Simulation summary

Crystal	Symmetry	System	Method	Remark	Result
divanadium nitride	#162	bound H–vacancy pair, with the vacancy on the V site,, H adjacent to 5 V and 2 N	PBEsol on rescaled r2SCAN geometries	not checked against measurements	interstitial H–vacancy binding energy without zero-point correction (positive = attractive) 0.16 eV; H–vacancy binding energy (relative to interstitial H, positive for attraction, with r2SCAN ZPE correction) 0.14 eV
the gas-phase dissociative electron attachment e⁻ + FeCp(NH2) → Fe(NH2) + Cp⁻	-	-	ωB97M-V//ωB97X-D3(BJ)	not checked against measurements; a ground state's spin is unsure	minimum energy thermochemically required for the reaction at 0 K 2.05 eV
tetragonal (P42/nmc) ZrO2 co-doped with 6.25 at.% Gd and 6.25 at.% Nb (cation basis)	-	σ = 0, single SQS configuration, Zr28Gd2Nb2O64	HSE06	not checked against measurements	shortest cell edge in the pseudocubic setting 5.090 angstrom; intermediate edge length of the pseudocubic cell 5.103 angstrom; long-axis lattice parameter of the pseudocubic cell 5.217 angstrom
a-InGaZnO (In:Ga:Zn = 1:3:2)	-	metal with a share of the trapped electrons at interstitial H (charge -1; with two electrons trapped on metals)	HSE06 on r2SCAN geometries	such values missed their lab check, which had only other elements; a learned potential made the glass; some sites may ionize in a larger cell; some sites include a lasting rearrangement of the glass; most sites are probably less stable than at charge +1	14-site mean of the magnitude of C_Q = eQV_zz/h for In-115 where the atom in question is In 336 MHz; smallest absolute ¹¹⁵In quadrupole coupling constant C_Q among 14 sites where the atom is In 205 MHz; unsigned quadrupolar coupling C_Q of the ¹¹⁵In nucleus, greatest value among 14 sites where the species is In 539 MHz; variability (1 SD) in the magnitude of the ¹¹⁵In QCC (C_Q) across 14 In-occupied sites 107 MHz; ¹¹⁵In C_Q magnitude (mean of the 5 sites with 3 O neighbors) 304 MHz; ¹¹⁵In C_Q magnitude (mean of the 6 sites with 4 O neighbors) 375 MHz
a-InGaZnO (In:Ga:Zn = 3:1:1)	-	O atom (bonded to 2 In and 1 Ga; 3.73 Å from the defect) at an O vacancy holding one H (charge -1; as H on metal; the missing O was bonded to 3 In and 1 Ga; nearest metals Ga at 1.4 Å, In at 2.0 Å, In at 2.5 Å, In at 3.6 Å and Ga at 3.9 Å)	HSE06 on r2SCAN geometries	such values missed their lab check; a learned potential made the glass; metals trap two of the electrons, and in HSE06 such forms are almost never as stable as charge +1	C_Q (e²qQ/h) of ¹⁷O 5.59 MHz
bond scission of adsorbed CH2CH that gives C2H2* and H* on iridium (111)	-	-	optB88-vdW//rev-vdW-DF2	the same calculation in rev-vdW-DF2 missed its lab check	activation barrier relative to the adsorbed reactant 0.42 eV
clean Mo(110)	-	reaction Mo(CO)6 → Mo(CO)5* + CO* at a full inhibitor layer of isopropanol (bound by iPrOH → C3H7O* + ½ H2; 3.9 per nm²), less one molecule per cell,, 10 Pa gas pressure, 1.54 nm² cell	transition-state theory on rev-vdW-DF2//r2SCAN+rVV10	not checked against measurements; from a constrained structure, not a true saddle; the inhibitors move aside, over an unknown barrier; with estimated vibrations	log10 of net reaction events per site per second at 150 °C, disregarding competing reactions 4.2; log10 of net reaction events per site per second at 250 °C, disregarding competing reactions 4.2; log10 of net reaction events per site per second at 350 °C, disregarding competing reactions 4.1
SiF3-CH3 + H2O2 reaction in water (Si–C bond oxidation, low-k OSG cluster model)	-	3 extra explicit H2O, [etchant] = 1 M, multistep oxidation pathway	r2SCAN-D4/SMD//B3LYP-D4	this method missed its lab check	effective activation Gibbs energy at 25 °C (maximum rise above the lowest preceding minimum, reactants included) 79.5 kJ mol⁻¹; log10 of the Eyring rate constant per bond (s⁻¹) at 25 °C and 1 M etchant -1.1
single Ga dopant replacing a host atom 4.5 Å under the Pd(111) surface	-	-	r2SCAN+rVV10 on rescaled rev-vdW-DF2 geometries	the same calculation in rev-vdW-DF2 missed its lab check on pure metals	substitution energy E_sub with GaH3 gas minus 3/2 H2 as the Ga reservoir and solid Pd as the Pd reservoir -3.77 eV
SiH3Cl on clean CoSi2(111) with a Si-Co-Si trilayer termination	-	coverage 0.91 per nm², reacted: split into SiH3 (on Co and Si) and Cl (on Co and Si), 1 Si-Cl bond opened	vdW-DF2	not checked against measurements; other products may be lower	adsorption energy of the reacted state relative to the gas-phase molecule (negative if exothermic) -0.03 eV
substitutional defect As_S in an unsupported GaS sheet one monolayer thick	-	-	r2SCAN+rVV10 + spin-orbit coupling	such values missed their lab check	(0/+) level relative to the valence band maximum -0.09 eV; (0/+) level's depth below the conduction band minimum 2.89 eV; Fermi-level position of the +1/0 charge-state transition, with the vacuum level as zero -6.58 eV; (-/0) level relative to the valence band maximum 1.06 eV; (-/0) level's depth below the conduction band minimum 1.74 eV; Fermi-level position of the 0/-1 charge-state transition, with the vacuum level as zero -5.43 eV
aqueous cleavage of the Si-O bond of Si(OH)2-O in the ring Si(OH)2O(SiH2O)3 (a cluster model of SiO2) by water (helped by H3PO4)	-	microsolvated by 3 extra waters, 1 mol/L etchant, associative route	ωB97M-V/C-PCM//B3LYP-D4	this method missed its lab check	effective activation Gibbs energy at 25 °C (maximum rise above the lowest preceding minimum, reactants included) 105.3 kJ mol⁻¹; log10 of the Eyring rate constant per bond (s⁻¹) at 25 °C and 1 M etchant -5.7